Relaxed structures from a DFT study of interstitial H near the interface of SiO2 on GaN(1-100)

They can include metastable forms and reference structures, such as a clean host or a free molecule. Learned potentials proposed many of the starting structures, and made any amorphous part.

A periodic cell (Ga80H5N80O70Si35, net moment 1 μB), relaxed in r2SCAN:
270
Lattice="12.7344 0 0 0 10.3688 0 -0.7418 0.9081 25.2844" pbc="T T T"
N 10.897 4.727 0.4
Ga 10.908 2.754 0.586
N 4.581 4.862 0.639
Ga 10.936 7.959 0.64
Ga 1.396 8.064 0.608
N 10.854 9.914 0.642
N 1.468 10.054 0.591
Ga 1.408 2.816 0.677
N 7.716 4.635 0.69
N 1.401 4.769 0.662
Ga 7.737 8.038 0.679
Ga 4.598 2.904 0.8
Ga 4.554 8.082 0.8
N 4.628 10.037 0.819
Ga 7.735 2.722 0.935
N 7.701 10.006 0.892
Ga 12.524 0.26 1.489
Ga 9.341 5.386 1.536
Ga 12.484 5.445 1.461
N 12.514 2.21 1.564
Ga 2.97 5.501 1.595
N 9.34 7.333 1.606
N 12.549 7.397 1.579
Ga 9.347 0.234 1.716
Ga 2.991 0.303 1.686
N 9.407 2.179 1.716
N 2.985 2.253 1.676
Ga 6.176 5.448 1.657
N 2.925 7.443 1.668
N 6.164 7.391 1.677
Ga 6.154 0.288 1.831
N 6.117 2.227 1.827
N 12.502 4.806 3.339
Ga 12.509 2.844 3.406
N 2.971 4.829 3.431
N 9.341 4.794 3.407
Ga 9.34 7.991 3.446
Ga 12.528 8.027 3.414
N 12.526 9.992 3.365
Ga 9.368 2.843 3.513
Ga 2.967 2.874 3.497
N 6.152 4.819 3.492
Ga 2.943 8.045 3.497
Ga 6.158 8.02 3.516
N 9.344 9.949 3.515
N 2.968 10.002 3.491
Ga 6.149 2.871 3.603
N 6.148 9.968 3.602
Ga 1.349 5.448 4.332
Ga 10.939 5.438 4.333
Ga 10.957 0.244 4.366
Ga 1.353 0.268 4.361
N 1.356 2.224 4.369
N 7.773 2.206 4.444
N 10.958 2.2 4.398
Ga 7.766 5.441 4.389
Ga 4.547 5.462 4.399
N 1.355 7.399 4.396
N 4.543 7.406 4.415
N 7.759 7.386 4.414
N 10.943 7.386 4.359
Ga 7.766 0.247 4.45
Ga 4.54 0.267 4.453
N 4.537 2.221 4.452
Ga 10.93 2.848 6.225
Ga 1.36 2.854 6.208
N 1.359 4.809 6.183
N 4.557 4.811 6.235
N 7.751 4.802 6.229
N 10.921 4.801 6.185
Ga 1.367 8.033 6.234
Ga 10.928 8.027 6.197
N 1.366 9.99 6.201
N 10.935 9.982 6.204
Ga 7.757 2.849 6.27
Ga 4.549 2.858 6.27
Ga 4.548 8.034 6.26
Ga 7.744 8.027 6.255
N 4.546 9.985 6.267
N 7.748 9.979 6.272
Ga 12.518 0.258 7.128
N 2.946 2.209 7.139
N 12.512 2.21 7.135
Ga 9.345 5.439 7.148
Ga 12.505 5.442 7.125
Ga 2.948 5.451 7.131
N 9.35 7.39 7.147
N 12.503 7.391 7.13
N 6.155 2.211 7.169
N 9.348 2.209 7.178
Ga 6.157 5.444 7.157
N 2.956 7.401 7.179
N 6.142 7.395 7.178
Ga 2.947 10.622 7.155
Ga 6.143 10.621 7.17
Ga 9.352 10.622 7.151
Ga -0.237 2.849 8.96
Ga 2.959 2.852 8.961
Ga 6.154 2.853 9
Ga 9.328 2.85 9.017
N -0.24 4.798 8.969
N 2.954 4.806 8.964
N 6.159 4.806 9
N 9.334 4.8 8.993
Ga -0.231 8.038 8.963
Ga 2.954 8.031 9.043
Ga 6.128 8.028 9.029
Ga 9.345 8.032 8.981
N -0.222 9.989 8.954
N 2.959 9.981 8.984
N 6.138 9.98 8.995
N 9.338 9.988 8.983
N 1.36 2.196 9.841
N 4.553 2.19 9.88
N 10.923 2.215 9.926
Ga 7.755 5.423 9.946
Ga 10.917 5.431 9.932
Ga 1.354 5.468 9.872
Ga 4.548 5.461 9.886
N 1.326 7.401 9.892
N 7.754 7.375 9.885
N 10.934 7.383 9.915
Ga 1.367 10.6 9.897
Ga 4.543 10.591 9.928
Ga 7.731 10.636 9.884
Ga 10.94 10.626 9.886
N 7.73 2.226 9.962
N 4.544 7.408 10.017
Ga 1.359 2.881 11.615
Ga 4.548 2.867 11.668
N 1.368 4.839 11.705
N 4.55 4.815 11.698
Ga 7.788 8.045 11.679
Ga 10.972 8.02 11.735
N 1.375 9.962 11.712
N 7.728 9.995 11.69
N 10.955 9.969 11.696
Ga 7.706 2.854 11.821
Ga 10.931 2.865 11.757
N 7.774 4.795 11.815
N 10.9 4.81 11.789
Ga 1.423 7.994 11.817
N 4.539 9.966 11.762
Ga 4.562 8.018 11.944
N 2.932 2.253 12.532
N -0.175 2.157 12.604
N 9.335 2.168 12.636
Ga 2.972 5.556 12.594
Ga 9.343 10.604 12.578
N 6.076 2.161 12.748
Ga -0.217 5.396 12.714
Ga 6.139 5.415 12.679
N 6.304 7.358 12.704
N 9.365 7.441 12.655
Ga -0.198 10.544 12.666
Ga 2.939 10.573 12.713
Ga 6.143 10.554 12.693
Ga 9.345 5.461 12.813
N -0.232 7.341 12.842
N 3.443 7.246 13.39
H 9.376 2.44 13.621
Si -0.005 2.776 14.226
Si 2.857 2.781 14.166
O -0.172 4.366 14.233
O 5.902 4.443 14.212
O 2.805 4.452 14.176
O 6.179 9.577 14.238
O 9.306 9.812 14.188
H 2.885 10.309 14.213
Si 5.74 2.861 14.343
Si 6.512 8.011 14.346
Si 9.345 8.216 14.259
O -0.155 9.625 14.251
Si 12.254 8.072 14.46
O 9.426 5.001 14.586
O 1.465 2.312 14.806
O 4.24 2.405 14.865
O 7.984 7.668 14.944
O 10.721 7.749 14.941
O 11.613 1.951 15.046
H 2.899 4.99 15.021
Si 3.903 7.388 15.046
O 5.499 7.148 15.254
O 6.634 2.17 15.459
O 0.312 7.34 15.674
O 3.715 8.827 15.801
O 3.162 6.221 15.968
Si 9.329 4.71 16.165
Si 11.348 2.301 16.6
O 10.365 3.55 16.62
O 7.872 4.136 16.552
Si 7.249 2.695 16.853
O 8.244 1.479 17.141
O 9.588 5.892 17.232
O 0.022 2.714 17.267
Si 0.192 7.509 17.3
O 10.769 1.03 17.41
Si 3.949 9.123 17.386
O 0.483 9.084 17.537
Si 2.913 6.332 17.605
O 2.851 10.263 17.74
O 1.334 6.501 17.876
O 6.275 2.895 18.114
O 11.572 7.185 18.1
O 3.691 7.663 18.075
O 5.347 9.596 18.067
Si 9.357 1.097 18.206
O 3.51 5.029 18.329
Si 1.454 9.931 18.497
Si 10.171 6.534 18.587
Si 0.432 2.454 18.808
O 9.005 10.073 18.862
O 0.761 0.896 19.037
O 1.697 3.354 19.105
O 9.047 7.561 19.114
O 9.429 2.282 19.31
O 4.185 2.717 19.527
Si 3.128 3.92 19.461
Si 5.781 2.497 19.593
O 1.83 8.956 19.705
Si 5.677 9.791 19.669
O 11.979 2.925 19.776
O 6.104 0.959 19.924
O 10.457 5.601 19.909
Si 8.595 8.898 19.87
O 6.98 8.909 20.1
Si 10.601 2.41 20.428
O 4.337 9.48 20.553
O 6.459 3.381 20.774
O 3.075 4.579 20.924
O 3.268 7.155 20.912
Si 2.922 8.716 20.855
O 10.873 0.919 20.956
O 8.165 5.36 21.127
O 5.441 5.752 21.219
O 9.451 9.084 21.247
Si 9.769 5.103 21.303
O 10.095 3.521 21.478
Si 6.708 4.781 21.543
Si 3.849 5.826 21.566
O 12.081 9.001 21.774
Si 10.733 9.921 21.808
O 2.088 9.127 22.164
O 10.345 5.796 22.686
Si 0.603 9.296 22.795
O 3.466 5.79 23.145
O 0.341 10.888 23.098
O 6.737 4.695 23.164
O 10.556 10.447 23.319
O 2.642 0.918 23.835
O 8.224 11.065 23.813
O 8.273 6.644 23.937
O 5.437 11.101 23.874
Si 9.88 6.494 24.087
O 5.63 6.829 24.106
Si 6.909 5.878 24.245
O 0.554 8.441 24.16
Si 9.755 1.059 24.283
Si 1.106 1.31 24.253
O 10.099 2.625 24.355
O 0.791 2.872 24.356
Si 4.043 6.643 24.379
O 10.449 7.953 24.354
Si 6.871 1.192 24.535
Si 4.042 1.33 24.495
O 4.088 2.926 24.538
O 3.487 8.126 24.515
H 7.023 8.755 24.454
O 6.965 2.765 24.656
H 0.694 6.02 24.982

A periodic cell (Ga80H5N80O70Si35, charge +1), relaxed in r2SCAN:
270
Lattice="12.7344 0 0 0 10.3688 0 -0.7418 0.9081 25.2844" pbc="T T T"
N 10.895 4.709 0.414
Ga 10.906 2.736 0.593
N 4.575 4.842 0.629
Ga 10.934 7.941 0.65
Ga 1.393 8.047 0.605
N 10.852 9.895 0.647
N 1.463 10.036 0.599
Ga 1.405 2.798 0.684
N 7.714 4.615 0.698
N 1.397 4.751 0.669
Ga 7.739 8.019 0.693
Ga 4.594 2.885 0.801
Ga 4.551 8.062 0.801
N 4.623 10.017 0.828
Ga 7.733 2.703 0.945
N 7.699 9.987 0.905
Ga 12.521 0.242 1.493
Ga 9.339 5.367 1.543
Ga 12.482 5.428 1.468
N 12.512 2.192 1.574
Ga 2.969 5.484 1.593
N 9.344 7.315 1.627
N 12.55 7.38 1.589
Ga 9.347 0.215 1.723
Ga 2.986 0.285 1.69
N 2.982 2.236 1.685
N 9.406 2.16 1.727
Ga 6.171 5.429 1.652
N 2.921 7.425 1.673
N 6.16 7.372 1.686
Ga 6.149 0.269 1.837
N 6.112 2.209 1.835
Ga 12.51 2.827 3.412
N 2.971 4.814 3.437
N 9.347 4.778 3.421
N 12.504 4.79 3.351
Ga 12.531 8.011 3.422
N 12.527 9.975 3.376
Ga 9.372 2.826 3.52
Ga 2.967 2.858 3.501
N 6.152 4.805 3.497
Ga 2.941 8.029 3.5
Ga 6.158 8.003 3.521
Ga 9.35 7.975 3.463
N 9.351 9.932 3.529
N 2.965 9.986 3.502
Ga 6.149 2.856 3.607
N 6.148 9.952 3.614
Ga 1.351 5.434 4.335
Ga 10.945 5.424 4.343
Ga 10.963 0.227 4.378
Ga 1.351 0.254 4.368
N 1.356 2.21 4.382
N 10.962 2.184 4.415
Ga 4.546 5.447 4.399
Ga 7.768 5.426 4.388
N 1.355 7.384 4.416
N 4.539 7.392 4.428
N 7.762 7.37 4.424
N 10.957 7.373 4.392
Ga 7.77 0.232 4.452
Ga 4.539 0.252 4.455
N 4.536 2.206 4.462
N 7.775 2.191 4.452
Ga 1.36 2.842 6.214
Ga 10.939 2.835 6.234
N 1.362 4.797 6.196
N 4.557 4.801 6.245
N 7.76 4.79 6.237
N 10.935 4.791 6.204
Ga 1.368 8.024 6.246
Ga 10.953 8.014 6.229
N 1.366 9.979 6.217
N 10.949 9.968 6.228
Ga 4.551 2.848 6.271
Ga 7.765 2.836 6.269
Ga 4.545 8.024 6.264
Ga 7.757 8.015 6.255
N 4.544 9.974 6.279
N 7.757 9.966 6.282
Ga 2.948 5.44 7.132
Ga 6.164 5.434 7.148
Ga 12.515 5.433 7.142
N 2.947 2.203 7.152
N 6.16 2.202 7.171
N 9.355 2.198 7.189
N 12.518 2.198 7.161
Ga 9.354 5.427 7.151
N -0.201 7.384 7.207
N 2.95 7.391 7.207
N 6.146 7.384 7.174
N 9.363 7.378 7.161
Ga -0.209 10.611 7.154
Ga 2.945 10.616 7.157
Ga 6.149 10.613 7.16
Ga 9.361 10.611 7.156
Ga -0.23 2.843 8.977
Ga 2.956 2.847 8.963
Ga 6.165 2.847 8.991
Ga 9.339 2.841 9.02
N -0.224 4.8 8.998
N 2.951 4.805 8.979
N 6.168 4.801 9.001
N 9.349 4.791 9.004
Ga -0.189 8.026 9.049
Ga 6.145 8.025 9.004
Ga 9.366 8.024 8.984
N -0.207 9.973 8.997
N 2.953 9.979 8.997
N 6.143 9.975 8.992
N 9.35 9.979 8.997
Ga 2.954 8.035 9.052
N 1.367 2.188 9.869
N 4.559 2.196 9.875
N 10.931 2.208 9.947
Ga 7.767 5.417 9.937
Ga 10.924 5.423 9.948
Ga 1.362 5.465 9.897
Ga 4.559 5.452 9.864
N 7.762 7.369 9.872
Ga 1.375 10.592 9.93
Ga 4.548 10.603 9.902
Ga 7.736 10.632 9.877
Ga 10.942 10.618 9.909
N 7.736 2.22 9.962
N 4.546 7.4 9.99
N 10.949 7.376 9.955
N 1.397 7.408 10.085
Ga 1.355 2.881 11.632
Ga 4.561 2.857 11.66
N 1.359 4.845 11.729
N 4.558 4.815 11.689
Ga 7.777 8.046 11.651
N 4.528 9.978 11.737
N 7.718 9.992 11.685
N 10.946 9.966 11.732
Ga 7.715 2.845 11.815
Ga 10.929 2.857 11.775
N 7.781 4.787 11.811
N 10.903 4.804 11.81
Ga 4.588 8.044 11.838
Ga 10.946 8.018 11.769
N 1.387 9.954 11.77
Ga 1.383 8.033 11.993
N 2.943 2.276 12.539
N -0.168 2.162 12.625
Ga 2.98 5.456 12.568
N 6.249 7.353 12.628
Ga 9.323 10.596 12.602
N 6.078 2.159 12.737
N 9.332 2.16 12.653
Ga 6.153 5.399 12.66
N 9.321 7.433 12.664
Ga -0.213 10.558 12.7
Ga 2.961 10.616 12.714
Ga 6.138 10.56 12.675
Ga -0.233 5.388 12.751
Ga 9.341 5.452 12.821
N -0.246 7.338 12.904
N 3.101 7.36 13.123
H 9.363 2.437 13.637
Si 2.877 2.777 14.184
O 5.917 4.44 14.195
O 2.846 4.454 14.181
O 6.075 9.56 14.207
O 9.168 9.791 14.202
H 2.912 10.366 14.213
Si 0.007 2.776 14.253
Si 5.759 2.857 14.337
O -0.139 4.368 14.265
Si 6.383 7.992 14.272
Si 9.228 8.196 14.271
O -0.207 9.628 14.279
Si 12.161 8.088 14.513
O 9.482 5.031 14.592
O 1.484 2.316 14.821
O 4.263 2.399 14.87
Si 3.643 7.484 14.877
O 7.836 7.619 14.905
H 2.822 5.037 15.009
O 5.22 7.11 14.978
O 10.619 7.77 14.954
O 11.619 1.947 15.054
O 6.668 2.164 15.433
O 0.199 7.365 15.73
O 3.593 8.887 15.693
O 2.919 6.324 15.819
Si 9.362 4.718 16.169
O 7.897 4.14 16.498
Si 11.353 2.291 16.614
O 10.389 3.555 16.627
Si 7.269 2.709 16.832
O 8.239 1.482 17.143
O 9.6 5.894 17.244
O 0.038 2.686 17.264
Si 3.883 9.151 17.298
O 10.761 1.026 17.414
Si 0.107 7.566 17.356
Si 2.806 6.366 17.499
O 0.413 9.141 17.552
O 2.792 10.284 17.676
O 1.259 6.548 17.891
O 3.646 7.667 17.933
O 5.286 9.604 17.982
O 6.285 2.969 18.068
O 3.427 5.037 18.149
Si 9.346 1.079 18.21
O 11.5 7.261 18.172
Si 1.426 9.961 18.495
Si 10.125 6.536 18.628
Si 0.424 2.474 18.821
O 9.008 10.031 18.819
O 0.786 0.928 19.085
O 1.657 3.416 19.114
O 8.959 7.52 19.143
O 9.401 2.251 19.326
O 4.165 2.777 19.418
Si 3.109 3.982 19.366
Si 5.757 2.546 19.531
Si 5.634 9.833 19.588
O 1.831 8.949 19.66
O 6.076 0.999 19.81
O 11.941 2.93 19.753
O 10.444 5.593 19.928
Si 8.549 8.896 19.857
O 6.929 8.952 20.042
Si 10.585 2.392 20.431
O 4.297 9.568 20.488
O 6.414 3.398 20.746
O 3.113 4.674 20.809
Si 2.915 8.764 20.831
O 10.878 0.902 20.946
O 3.334 7.226 20.898
O 8.17 5.332 21.148
O 5.478 5.795 21.21
O 9.411 9.094 21.23
Si 9.77 5.082 21.325
O 10.092 3.498 21.49
Si 6.702 4.777 21.542
Si 3.884 5.877 21.53
O 12.056 8.986 21.773
Si 10.708 9.907 21.799
O 2.06 9.151 22.132
O 10.354 5.772 22.703
Si 0.581 9.293 22.788
O 3.48 5.796 23.105
O 0.319 10.881 23.107
O 6.709 4.675 23.165
O 10.535 10.431 23.311
O 2.632 0.892 23.844
O 8.215 11.048 23.824
O 8.273 6.608 23.94
O 5.431 11.078 23.887
Si 9.879 6.472 24.099
O 5.63 6.816 24.12
Si 6.903 5.854 24.249
O 0.554 8.432 24.152
Si 9.748 1.042 24.287
Si 1.098 1.293 24.258
O 10.094 2.607 24.364
O 0.79 2.857 24.365
Si 4.039 6.627 24.365
O 10.442 7.934 24.366
Si 6.864 1.175 24.546
Si 4.033 1.307 24.501
O 4.078 2.904 24.543
O 3.479 8.108 24.515
H 7.043 8.727 24.47
O 6.956 2.748 24.666
H 0.687 5.998 24.987

A periodic cell (Ga80H5N80O70Si35, charge +1), relaxed in r2SCAN:
270
Lattice="12.7344 0 0 0 10.3688 0 -0.7418 0.9081 25.2844" pbc="T T T"
N 10.902 4.702 0.395
Ga 10.911 2.728 0.581
N 4.579 4.84 0.625
Ga 10.938 7.934 0.643
Ga 1.399 8.041 0.603
N 10.857 9.887 0.634
N 1.468 10.031 0.597
Ga 1.409 2.793 0.682
N 7.72 4.611 0.691
N 1.403 4.746 0.664
Ga 7.743 8.016 0.69
Ga 4.598 2.882 0.799
Ga 4.556 8.061 0.804
N 4.626 10.015 0.827
Ga 7.737 2.698 0.94
N 7.702 9.984 0.9
Ga 12.524 0.236 1.489
Ga 9.346 5.361 1.535
Ga 12.487 5.421 1.46
N 12.514 2.186 1.568
Ga 6.176 5.425 1.649
Ga 2.973 5.479 1.591
N 9.349 7.309 1.621
N 12.553 7.373 1.583
Ga 9.353 0.209 1.716
Ga 2.99 0.281 1.691
N 2.986 2.231 1.682
N 9.412 2.154 1.719
N 2.925 7.42 1.673
N 6.166 7.368 1.684
Ga 6.153 0.266 1.835
N 6.117 2.205 1.831
N 12.507 4.783 3.343
Ga 12.513 2.82 3.407
N 2.974 4.808 3.433
N 9.352 4.772 3.412
Ga 12.534 8.004 3.418
N 12.53 9.969 3.371
Ga 9.376 2.819 3.513
Ga 2.97 2.852 3.499
N 6.156 4.8 3.492
Ga 2.944 8.023 3.5
Ga 6.162 7.997 3.52
Ga 9.355 7.968 3.459
N 9.354 9.926 3.522
N 2.969 9.98 3.501
Ga 6.152 2.85 3.604
N 6.151 9.947 3.611
Ga 1.353 5.426 4.332
Ga 10.949 5.417 4.338
Ga 1.354 0.247 4.366
Ga 7.774 0.225 4.449
Ga 10.966 0.22 4.375
N 1.358 2.203 4.378
N 7.779 2.185 4.446
N 10.965 2.177 4.41
Ga 4.55 5.441 4.396
Ga 7.773 5.42 4.383
N 1.357 7.377 4.413
N 4.542 7.386 4.427
N 7.767 7.364 4.421
N 10.96 7.366 4.388
Ga 4.542 0.245 4.457
N 4.54 2.2 4.459
Ga 1.363 2.833 6.212
Ga 10.942 2.827 6.231
N 1.363 4.789 6.191
N 4.558 4.794 6.24
N 7.763 4.783 6.231
N 10.938 4.783 6.197
Ga 1.37 8.016 6.245
Ga 10.956 8.007 6.227
N 1.368 9.971 6.215
N 10.951 9.96 6.224
Ga 4.553 2.84 6.271
Ga 7.768 2.829 6.266
Ga 4.546 8.016 6.264
Ga 7.76 8.008 6.253
N 4.545 9.966 6.28
N 7.759 9.959 6.279
N 2.949 2.193 7.15
Ga 2.949 5.431 7.132
Ga 6.165 5.425 7.144
Ga 9.358 5.419 7.144
Ga 12.518 5.424 7.139
N 6.164 2.194 7.167
N 9.358 2.19 7.185
N 12.52 2.189 7.159
N -0.2 7.376 7.208
N 2.95 7.383 7.206
N 6.149 7.376 7.171
N 9.367 7.37 7.16
Ga -0.206 10.603 7.152
Ga 2.945 10.608 7.161
Ga 6.151 10.606 7.161
Ga 9.363 10.603 7.153
Ga -0.223 2.834 8.977
Ga 2.957 2.835 8.965
Ga 6.164 2.839 8.989
Ga 9.342 2.833 9.016
N -0.222 4.791 8.992
N 2.949 4.794 8.973
N 6.168 4.793 8.993
N 9.353 4.783 8.997
Ga 6.14 8.017 9.001
Ga 9.369 8.017 8.981
N -0.207 9.963 8.995
N 2.949 9.969 9.001
N 6.144 9.966 8.995
N 9.351 9.971 8.996
Ga -0.183 8.016 9.052
Ga 2.952 8.024 9.053
N 1.367 2.175 9.87
N 4.563 2.186 9.871
N 10.932 2.199 9.946
Ga 4.553 5.44 9.868
Ga 7.767 5.405 9.923
Ga 10.929 5.409 9.94
Ga 1.367 5.451 9.905
N 7.766 7.36 9.869
Ga 1.372 10.581 9.94
Ga 4.546 10.596 9.908
Ga 7.737 10.625 9.877
Ga 10.945 10.611 9.901
N 7.74 2.211 9.958
N 4.546 7.391 9.983
N 10.95 7.365 9.963
N 1.393 7.397 10.092
Ga 1.378 2.867 11.641
Ga 7.758 8.04 11.639
Ga 4.548 2.849 11.664
N 1.356 4.833 11.724
N 4.554 4.808 11.678
N 4.523 9.965 11.739
N 7.721 9.982 11.693
N 10.944 9.957 11.729
Ga 7.708 2.836 11.811
Ga 10.94 2.845 11.775
N 7.782 4.781 11.796
N 10.905 4.795 11.803
Ga 4.562 8.03 11.836
Ga 10.951 8.017 11.765
N 1.368 9.93 11.782
Ga 1.417 8.01 12.006
N 2.95 2.231 12.533
N -0.167 2.15 12.627
Ga 6.137 5.386 12.639
N 6.241 7.344 12.617
Ga 9.326 10.595 12.589
N 6.09 2.155 12.733
N 9.335 2.153 12.653
Ga -0.216 5.349 12.749
Ga 2.981 5.411 12.657
N 9.325 7.418 12.678
Ga -0.216 10.554 12.698
Ga 2.954 10.621 12.73
Ga 6.122 10.561 12.671
Ga 9.338 5.418 12.789
N -0.268 7.312 12.949
N 3.082 7.373 13.111
H 9.364 2.422 13.638
Si 2.9 2.87 14.176
O 5.988 4.445 14.185
O 2.884 4.458 14.167
Si 9.135 8.185 14.231
O 6.107 9.552 14.203
O 9.254 9.76 14.202
H 2.858 10.287 14.207
Si 0.036 2.767 14.257
Si 5.763 2.872 14.333
O -0.2 4.35 14.272
Si 6.331 7.973 14.259
O -0.333 9.612 14.301
Si 12.199 8.06 14.524
O 9.491 5.058 14.588
O 1.508 2.307 14.793
O 4.286 2.369 14.833
Si 3.605 7.491 14.892
O 7.793 7.607 14.915
O 5.182 7.08 14.954
O 11.64 1.935 15.064
O 10.528 7.706 15.072
O 6.72 2.243 15.435
O 3.675 8.931 15.681
H 10.41 7.072 15.845
O 0.08 7.352 15.815
O 2.808 6.472 15.856
Si 9.405 4.716 16.155
Si 11.388 2.296 16.616
O 10.421 3.569 16.639
O 7.952 4.216 16.606
Si 7.295 2.763 16.846
O 8.278 1.534 17.127
O 9.801 6.025 17.081
O 0.066 2.71 17.258
Si 3.925 9.181 17.285
O 10.787 1.041 17.428
Si 0.14 7.634 17.44
Si 2.803 6.428 17.494
O 0.473 9.207 17.531
O 2.85 10.334 17.672
O 1.262 6.608 17.973
O 3.651 7.725 17.961
O 5.329 9.627 17.982
O 6.305 2.988 18.077
Si 9.36 1.094 18.201
O 3.438 5.105 18.156
O 11.509 7.395 18.253
Si 1.488 10.026 18.489
Si 10.153 6.585 18.612
Si 0.449 2.523 18.818
O 9.009 10.027 18.766
O 0.846 0.989 19.086
O 1.643 3.508 19.123
O 8.926 7.515 19.068
O 9.401 2.243 19.34
Si 3.12 4.028 19.343
O 4.147 2.792 19.358
Si 5.735 2.565 19.522
Si 5.645 9.851 19.589
O 11.941 2.947 19.733
O 1.841 9.006 19.663
O 6.064 1.023 19.822
Si 8.555 8.901 19.816
O 10.417 5.586 19.869
O 6.947 8.976 20.042
Si 10.601 2.393 20.425
O 4.317 9.564 20.493
O 6.369 3.43 20.74
O 3.17 4.666 20.813
Si 2.924 8.774 20.826
O 10.907 0.903 20.933
O 3.31 7.227 20.877
O 8.167 5.332 21.121
O 5.495 5.853 21.22
O 9.455 9.074 21.166
Si 9.764 5.087 21.299
O 10.107 3.511 21.474
Si 6.692 4.8 21.535
Si 3.895 5.899 21.524
O 12.076 8.98 21.764
Si 10.729 9.901 21.776
O 2.075 9.15 22.135
O 10.352 5.795 22.665
Si 0.595 9.287 22.788
O 3.483 5.813 23.097
O 0.319 10.873 23.11
O 6.714 4.679 23.154
O 10.523 10.421 23.284
O 2.634 0.89 23.842
O 8.214 11.044 23.816
O 8.277 6.604 23.927
O 5.432 11.075 23.883
Si 9.884 6.472 24.081
O 5.636 6.817 24.121
O 0.562 8.424 24.15
Si 6.907 5.853 24.245
Si 9.749 1.032 24.273
Si 1.1 1.289 24.258
O 10.1 2.597 24.35
O 0.79 2.852 24.361
Si 4.044 6.631 24.364
O 10.447 7.932 24.354
Si 6.865 1.173 24.541
Si 4.035 1.305 24.499
O 4.079 2.901 24.54
O 3.486 8.113 24.516
H 7.051 8.723 24.467
O 6.959 2.746 24.659
H 0.695 5.992 24.982
